AgPd2Cr (P4/mmm, No. 123) by HSE06 => theoretical band-gap energy 0.00 eV
CoGaGe (Pnma) by MACE-MPA-0 (machine-learned potential) => E_f -0.21 eV atom⁻¹
AlB4N5 (I-4m2), -1.5% biaxial strain in the (100) plane by PBEsol (remark: doubtful) => m_h* (harmonic average over directions) 0.933 mₑ
IrRu6 (R-3m) by r2SCAN => volume per atom 13.6 Å3/atom